DFT results

At the PET-OMAD-S (machine-learned potential) level, Mg3Hg2ZnSe6 (P3m1) shows a compression modulus of 49 GPa.